Calculated properties

Formula & System & Method & Remark & Shortest Ir–O separation, defect charge +4 [Å] & off-center distance of the Ir dopant, charge state +4 [Å] & Shortest Ir–O separation, defect charge +3 [Å] & off-center distance of the Ir dopant, charge state +3 [Å] & Shortest Ir–O separation, defect charge +2 [Å] & off-center distance of the Ir dopant, charge state +2 [Å] \\
\hline
normal spinel MgAl2O4 & Ir_Al & DD-RSH-CAM & this charge state isn't settled & 1.89 & 0.00 & 1.89 & 0.00 & 1.89 & 0.00 \\